Calculated properties

InRhNiTi in No. 119
functional: r2SCAN meta-GGA
single-crystal elastic constant C11: 207 GPa
single-crystal elastic constant C12: 158 GPa
single-crystal elastic constant C13: 158 GPa
single-crystal elastic constant C33: 236 GPa
single-crystal elastic constant C44: 81.7 GPa
single-crystal elastic constant C66: 112 GPa

Ir2YLaP2O2 in No. 99
functional: r2SCAN meta-GGA
absorptive part ε_2 of the interband dielectric function averaged from 800 to 2500 nm: 3.9